Calculated properties

compound & space group & system & theory & remark & result \\
\hline
orthorhombic (Pca2_1) ZrO2(001) ferroelectric capacitor with W-terminated WN(0001) electrodes at zero bias & - & single-domain slab with 8 cation planes, WN in the NiAs structure strained to fit it, atomically abrupt interfaces, polarization measured from the cubic fluorite structure & PBEsol on r2SCAN+rVV10 geometries & the same calculation in r2SCAN+rVV10 missed its lab check; the electrode is strained by up to 6.8%; includes any change in the interface's bonding & ferroelectric modulation of the electron barrier height (polarisation away from minus towards the electrode) -0.20 eV \\
O adatom on acetylacetonate-covered Mo(110) (2.3 ligands nm⁻²) & - & 1.75 nm² cell, acac: acetylacetonate & optB88-vdW//rev-vdW-DF2 & the same calculation in rev-vdW-DF2 missed its lab check on clean surfaces; the layer has a lower arrangement that the search missed; the clean surface's cell may differ in width & change in E_ads with respect to the pristine surface (positive = less strongly bound) 0.16 eV \\
GaN(0001), with NH2 on three in four of the top Ga atoms and NH3 on the rest & - & C atom (in C2H3O2, which has no bond to the surface; bonded to 2 O and C) of reacted acetic acid (split into C2H3O2 (with no bond to the surface) and H (on N)), coverage 0.95 per nm² & HSE06 ΔSCF on r2SCAN+rVV10 geometries & not checked against measurements; the slab has an unscreened polarization field; other products may be lower & C 1s CLS vs. the C site with 2 O and one C as bonded neighbors in gas-phase AcOH -3.47 eV \\
thermal atomic layer deposition of iridium on the Ir(211) surface from CpIr(η4-C4H6) followed by H2O & - & doses: 10 Pa for 2 s then 100 Pa for 10 s, with 5 s purges & a mean-field microkinetic model on r2SCAN+rVV10//rev-vdW-DF2 (worse than guessing on published processes) & this model missed its lab check; every site acts as a step edge in the model; the precursor already loosens a ligand as it lands; the model has no sink for the precursor's carbon, so any that stays limits growth; no growth of Ir, with solid C favoured; that may be false, as this functional puts deposition too far uphill; not yet steady & net Ir gain per ALD cycle at a substrate temperature of 200 °C 0.0064 atoms/nm² \\
Ru at the [1-10]-tilt Σ3 (111) symmetric grain boundary in bcc W & - & substitutional (W replaced), solute loading 1.44 atoms per nm² & LAK + Landauer transport & the same calculation in r2SCAN missed its lab check on pure metals' clean boundaries; may not be converged & ΔγGB (specific resistance change from the clean GB) 0.050 fΩ m²; resistance-area product 1.73 fΩ m²; mean electron reflectance 56.0 %; Landauer G/A 0.3243 ×10¹⁵ S/m² \\
amorphous In-Zn-O with In:Zn = 1:1 & - & Zn atom (bonded to 5 O; 3.51 Å from the defect) at interstitial H (charge -1; as a hydroxyl; nearest metals Zn at 2.5 Å, Zn at 2.7 Å, In at 2.8 Å, In at 2.8 Å and In at 3.0 Å) & r²SCAN & such values missed their lab check; a learned potential made the glass; it may ionize in a larger cell; metals trap two of the electrons, and in HSE06 such forms are almost never as stable as charge +1 & ⁶⁷Zn NMR quadrupolar coupling parameter C_Q 21.7 MHz; asymmetry parameter η of the electric field gradient tensor 0.64 \\
gas-phase oxidative addition Ru(Me-amd)2(CO) + N2H4 → Ru(Me-amd)2(NH2)2(CO) & - & Me-amd: N,N'-dimethylacetamidinate & PW6B95-D3(BJ)//ωB97X-D3(BJ) & the same calculation in ωB97M-V missed its lab check on transition metals' reaction enthalpies; a species has a lower, rearranged form & ΔH_rxn at 298 K 3.4 kJ mol⁻¹ \\
GaAs & - & tungsten at an interstitial site, charge +3, spin 3/2, about Td symmetry, nucleus: W with 4 Ga at 2.69 to 2.70 Å and 6 As at 2.80 to 2.81 Å, part of the defect and with the most spin & PBEsol on HSE06 geometries & transition-metal guests' couplings missed their lab check; the orbital term is left out, and may be large; the isotropic part lacks core polarization & ¹⁸³W anisotropic HFCC (A∥ − A_iso)/2 0.00 MHz \\
amorphous Ta2O5 surface bearing 4.7 OH groups per nm² & - & reaction O-H* + O-TiCl3* → (O)2TiCl2* + HCl (later ligand exchange; following O-H* + TiCl4 → O-TiCl3* + HCl; the grafted Ti is bonded to two O and one OH of the surface), periodic surface cell, 1.27 nm² & HSE06-D3(BJ)//r2SCAN+rVV10 & not checked against measurements; may be largely strain; one patch of a glass that a learned potential made & energy of reaction to the separated products 0.63 eV; reaction energy, final state = products on the surface before desorption 0.33 eV; product desorption energy 0.30 eV \\
gas-phase dissociative ionization e⁻ + TiCl3(dmae) → TiCl2(dmae) + Cl⁺ + 2 e⁻ & - & dmae: 2-dimethylaminoethoxo & ωB97M-V//ωB97X-D3(BJ) & not checked against measurements & thermodynamic threshold (T = 0 K) 16.28 eV \\
m-HfO2(-111) surface with mixed hydroxylation, 2.3 bridging and 2.3 terminal OH per nm² & - & reaction W(CO)6 → W(CO)5* + CO (neutral ligand's displacement), periodic surface cell, 1.31 nm² & transition-state theory on HSE06-D3(BJ)//r2SCAN+rVV10 & not checked against measurements; the barrier may be largely the molecule's release from another site & log10 r (r in s⁻¹ per free site), from the gas phase at 1 Torr and 100 °C -5.9; log10 r (r in s⁻¹ per free site), from the gas phase at 1 Torr and 200 °C -4.7; log10 r (r in s⁻¹ per free site), from the gas phase at 1 Torr and 300 °C -3.8; log10 r (r in s⁻¹ per free site), from the gas phase at 1 Torr and 400 °C -3.2 \\
(101) face of α-cristobalite (SiO2) bearing 4.9 single silanols (≡Si–OH) per square nanometre & - & reaction O-Ge(OEt)3* + NH3 → O-Ge(NH2)(OEt)2* + EtOH (co-reactant's ligand exchange; following O-H* + Ge(OEt)4 → O-Ge(OEt)3* + EtOH; the grafted Ge is bonded to one O of the surface), slab area 1.63 nm² per cell & HSE06-D3(BJ)//r2SCAN+rVV10 & - & calculated electronic gap of the thin slab model with its surface states prior to the reaction step 7.06 eV; highest occupied level of the slab relative to the vacuum level before the reaction -8.11 eV; slab ε_LUMO referenced to the vacuum level (before reaction) -1.05 eV; calculated thin-slab band gap including surface states after the reaction and removal of any gaseous product 6.61 eV; energy of the slab's highest occupied state with respect to vacuum after reaction and desorption of any gaseous byproduct -7.75 eV; lowest unoccupied orbital energy of the slab on the vacuum scale after the step, once any gaseous product has left -1.14 eV \\
short-circuited metal-insulator-metal stack (metal: Pt(111), insulator: wurtzite AlN(0001)) & - & 8 cation planes thick, fcc Pt strained to fit the film, abrupt single-domain model, with 2/3 N added for each outermost cation at its top interface, polarized away from the top interface, planes counted from the interface that the polarization points away from & r2SCAN+rVV10 & not checked against measurements; an electrode reconstructed & Fermi-level density of states of cation layer 1 0.00056 per eV per cation; Fermi-level density of states of cation layer 2 9.8e-05 per eV per cation; Fermi-level density of states of cation layer 3 1.6e-05 per eV per cation; Fermi-level density of states of cation layer 4 1.7e-05 per eV per cation; Fermi-level density of states of cation layer 5 8.9e-05 per eV per cation; Fermi-level density of states of cation layer 6 0.00044 per eV per cation \\
amorphous In-Ga-O with In:Ga = 1:1 & - & O atom (neighbours Ga at 1.86 Å (which has 4 O), In at 2.12 Å (5 O), In at 2.14 Å (5 O); 2.19 Å from the defect) at an O vacancy (charge +2; the missing O was bonded to 1 In and 2 Ga; nearest metals Ga at 1.8 Å, Ga at 2.3 Å, In at 2.5 Å, In at 3.1 Å and In at 3.4 Å) & r2SCAN with half a core hole & such values missed their lab check; a learned potential made the glass & oxygen K-edge absorption threshold shift ΔE relative to the same atom in the absence of the defect 0.54 eV; defect-induced shift of the same atom's O K-edge absorption centroid 0.18 eV \\
CoCl2* → CoCl* + Cl* on Co-precovered Al/Co-terminated CoAl(110) (17.6 Co/nm²) & - & cell cross-section 0.91 nm^2 & harmonic transition-state theory on optB88-vdW//rev-vdW-DF2 & the same calculation in rev-vdW-DF2 missed its lab check on clean surfaces' barriers; an adsorbed state may be short-lived; the barrier may be too high, as the path starts above the reactants' lowest state & base-10 logarithm of the per-site reverse rate constant in s⁻¹ at 300 °C and unit coverages 8.1 \\
a Si dangling bond (backed by two Ge and one O) near the interface of HfO2/SiO2 on Si0.75Ge0.25(001) strained to Si & - & 0.4 Å into the Si0.75Ge0.25 from interface 4, the lower (001) face of Si0.75Ge0.25 against SiO2, total charge 0, reaction: Si-H + H2S → Si-SH + H2 & RPBE & one path at one site in one model; the products have a lower arrangement; not checked against measurements & energy of the reaction end point, taking the isolated charge-neutral passivated site plus H2S(g) as zero 0.77 eV \\
the reaction Cu(cyclo[CH2CH2CHCHCH2CHCHCH])(hfac)* → Cu(hfac)* + cyclo[CH2CH2CHCHCH2CHCHCH]* on Al/Cu-terminated η2-CuAl(001) (axes b < c < a) & - & hfac: hexafluoroacetylacetonate & harmonic transition-state theory on optB88-vdW//rev-vdW-DF2 & the same calculation in rev-vdW-DF2 missed its lab check on barriers; close to its periodic image, so may depend on the cell's size; no saddle, and the path may rise further & log10 k_fwd (s⁻¹) at 200 °C 10.6; log10 k_fwd (s⁻¹) at 300 °C 10.9; log10 k_fwd (s⁻¹) at 400 °C 11.2 \\
amorphous In-Ga-Zn oxide (In:Ga:Zn = 1:3:2) & - & O atom (neighbours Ga at 1.80 Å (which has 5 O), Zn at 2.00 Å (5 O), In at 2.12 Å (5 O); 3.04 Å from the defect) at an O vacancy (charge +2; the missing O was bonded to 2 Ga and 1 Zn; nearest metals Ga at 1.9 Å, Zn at 2.1 Å, Ga at 2.6 Å, Ga at 3.2 Å and Zn at 3.3 Å) & r²SCAN & not checked against measurements; a learned potential made the glass; without the cell's charged background, about 0.2 eV higher per unit of positive charge; with the core hole its sign may differ & O 1s binding energy shift in the initial-state approximation, relative to the O mean in the pristine film -0.07 eV; O 1s binding energy shift in the initial-state approximation, relative to the same atom without the defect -0.80 eV \\
monoclinic ZrO2 & #14 & platinum replacing zirconium, total spin moment of 1 μB in the -1 charge state and 0 μB in the -2 charge state, with a metastable structure in the -2 charge state & DD-r2SCAN & one charge is never the lowest (negative U) & charge-state transition level (-/2-) referenced to the VBM 4.23 eV; charge-state transition level (-/2-) under the CBM 1.78 eV \\
3C-SiC & F-43m & Ag on Si's site, net spin 2 μB at charge -1 and 1 μB at charge -2 & HISS & the spin is unsure; from an extrapolated curve; such barriers missed their lab check, and real ones can be far lower & Eb,n (classical, CC diagram, q = -1 before capture) 0.01 eV \\
O vacancy near the interface of HfO2/SiO2 on Si(001) (model 2) & - & 4.6 Å into the amorphous HfO2 from interface 3, the second interface of SiO2 with HfO2, at a site bonded to 3 Hf, Fermi level at the VBM of Si, against O2 molecules & HISS & one site in one model; not checked against measurements & formation energy (q = 0) 7.13 eV \\
GeS2 (amorphous) & - & reaction Ge-S + HCl → Ge-Cl + H-S of one molecule with one Ge-S bond, a single 2.14 Å bond, picked for its low product energy, between the attacked Ge (bound to 3 S) and the leaving S (bound to 2 Ge, bond angle 104°) & r2SCAN+rVV10 & a learned potential made the glass & calculated Γ-point band gap of the cell before the molecule is introduced 1.50 eV \\
Zn0.67Mg0.33O, layered hexagonal, buckling suppressed by constraint, In dopant on 4.17% and compensating V_cation on 2.08% of cation sites & - & zero stress, one Zn29Mg16In2O48 special quasirandom structure (SQS) & r2SCAN+rVV10 & - & V per cation 22.46 Å³; c-to-a ratio 1.255 \\
interstitial-type H defect near the interface of an orthorhombic HfO2(100) layer on non-crystalline SiO2 & - & d = 1.9 Å from interface 1 into a-SiO2, bonding: 1 O (q = +1), 1 Si (q = -1) & HISS & one site in one model; a metastable level in HSE06; the H stays a proton, with its electrons on the stack's own atoms; the same calculation in HSE06 missed its lab check & defect charge transition energy (+1/0) above the valence band edge of orthorhombic HfO2 6.46 eV \\